Simulation summary

Ru (space group P63/mmc), jump of one solute Ti atom into a neighboring Ru vacancy, 2.7 Å jump with fractional vector 1, 1, 0; DFT-r2SCAN (remark: not checked against measurements); migration energy E_m: 1.04 eV